First-principles data

single Mo adatom on α-cristobalite SiO2(101) with 4.9 Cl per nm², unreacted with the surface; rev-vdW-DF2 (remark: the same calculation in r2SCAN+rVV10 missed its lab check; rests on an intact structure that is metastable against reacting with the surface); Eb = E_slab + E_atom − E_slab+atom: 0.24 eV
isolated Ta adatom on the clean p(2×2) buckled-dimer Ge(100) surface, including any reaction with the surface; PBEsol (remark: the same calculation in r2SCAN+rVV10 missed its lab check; may include a change of the surface itself; it reacts with the surface, and a lower structure may well be missing); Eb = E_slab + E_atom − E_slab+atom: 7.31 eV
a single Co adatom on Si0.5Ge0.5(100)-(2×1), with one H on each dimer atom, including any reaction with the surface; rev-vdW-DF2 (remark: the same calculation in r2SCAN+rVV10 missed its lab check; an atom lies within the surface; it reacts with the surface, and a lower structure may well be missing); Eb = E_slab + E_atom − E_slab+atom: 3.52 eV
single Pt adatom on Ru(0001), with a quarter layer of O in hcp hollows (2×2), unreacted with the surface; RPBE (remark: the same calculation in r2SCAN+rVV10 missed its lab check); Eb = E_slab + E_atom − E_slab+atom: 3.92 eV